r²SCAN+D3(BJ) gives rhombohedral zirconium ditelluride (ZrTe2) (space group No. 166) (under biaxial strain of -0.5% in the (0001) plane) a mean density of states in a window of roughly ±0.2 eV centred on EF of 0.226 states/eV per atom, a mean carrier speed at the Fermi energy of 4.486 10⁵ m/s, a strain energy Es of 0.510 meV/atom and a mean in-plane stress (negative in compression) of -0.424 GPa.
PBEsol+SOC predicts that Mn2CoZn (space group P4mm) has a mean density of states in a window of roughly ±0.2 eV centred on EF of 1.087 states/eV per atom, a maximum local spin moment of 3.284 μB and a maximum absolute site-resolved orbital moment m_orb of 0.040 μB.
HSE06 gives hexagonal IrY3Mg3Si2 (space group No. 189) a mean density of states in a window of roughly ±0.2 eV centred on EF of 0.380 states/eV per atom.
r2SCAN predicts that hexagonal SnCuSr (space group No. 194) has a mean density of states in a window of roughly ±0.2 eV centred on EF of 0.805 states/eV per atom, a VRH shear modulus G of 19.98 GPa, a VRH-averaged elastic modulus E of 52.72 GPa, a second-order elastic constant C11 of 87.13 GPa, a second-order elastic constant C12 of 59.20 GPa and a second-order elastic constant C13 of 26.61 GPa.
PBEsol predicts that LaAuNiZn (space group R3m) has a mean density of states in a window of roughly ±0.2 eV centred on EF of 0.571 states/eV per atom, a mean carrier speed at the Fermi energy of 4.673 10⁵ m/s, a VRH shear modulus G of 30.62 GPa, a VRH-averaged elastic modulus E of 82.57 GPa, a second-order elastic constant C11 of 142.5 GPa and a second-order elastic constant C12 of 73.60 GPa.
LDA predicts that tetragonal Pt2ScSi2 (space group No. 139) (at the lattice parameters of ScNi2Si2) has a mean density of states in a window of roughly ±0.2 eV centred on EF of 0.432 states/eV per atom.
PBEsol predicts that tetragonal PtIrW2 (space group No. 123) (remark: doubtful) has a mean density of states in a window of roughly ±0.2 eV centred on EF of 0.511 states/eV per atom, a mean carrier speed at the Fermi energy of 5.317 10⁵ m/s and an ωp ∥ c of 4.769 eV.
HSE06 gives tetragonal BiAgSr (space group No. 109) a mean density of states in a window of roughly ±0.2 eV centred on EF of 0.093 states/eV per atom.
WC predicts that Pb3Ge5 (space group Amm2) (+2.25% biaxial strain in the (010) plane) has a mean density of states in a window of roughly ±0.2 eV centred on EF of 0.253 states/eV per atom.
LDA gives tetragonal AuLaMgGe2 (space group No. 119) a mean density of states in a window of roughly ±0.2 eV centred on EF of 0.520 states/eV per atom.
PBEsol gives trigonal In4N3P (space group No. 156) a mean density of states in a window of roughly ±0.2 eV centred on EF of 0.087 states/eV per atom.
LDA gives Sc5SbAs4 (space group Immm) a mean density of states in a window of roughly ±0.2 eV centred on EF of 0.161 states/eV per atom.
rSCAN predicts that tetragonal AuNi2 (space group No. 139) has a mean density of states in a window of roughly ±0.2 eV centred on EF of 0.920 states/eV per atom, a mean carrier speed at the Fermi energy of 3.434 10⁵ m/s, a spin polarization P close to the Fermi level of -66.66 % and a maximum local spin moment of 0.694 μB.
PBEsol gives tetragonal PbGeTe4 (space group No. 97) (under biaxial strain of +0.5% in the (001) plane) a mean density of states in a window of roughly ±0.2 eV centred on EF of 0.216 states/eV per atom.
PBEsol+SOC predicts that orthorhombic scandium digermanide (ScGe2) (space group No. 63) (ε_[001] = +3.6%, uniaxial) has a mean density of states in a window of roughly ±0.2 eV centred on EF of 0.396 states/eV per atom.
HSE06 predicts that MnAl (space group Pm-3m) (+1.6% biaxial strain in the (110) plane, other dimensions held) has a mean density of states in a window of roughly ±0.2 eV centred on EF of 0.316 states/eV per atom, a spin polarization P close to the Fermi level of -57.43 %, a maximum local spin moment of 3.939 μB, a strain energy Es of 6.129 meV/atom and a mean in-plane stress (negative in compression) of 3.981 GPa. As measured, unstrained MnAl (τ, P4/mmm) has an ordered moment of 1.94 μB (for Mn).